{"compound": "transition state of the gas-phase ligand exchange Cu(acac)2 + Al(C2H5)3 → Cu(C2H5)(acac) + Al(C2H5)2(acac)", "system": "doublet path, step 1 of 2; acac: acetylacetonate", "method": "ωB97X-D3(BJ)", "sum of atomic spin populations over the first reactant": 0.87}
{"compound": "the reactant complex of the gas-phase abstraction Nb(CH3O)5 + Cl → Nb(CH3O)4(HCHO) + HCl", "system": "doublet", "method": "ωB97X-D3(BJ)", "sum of atomic spin populations over the first reactant": 0.84}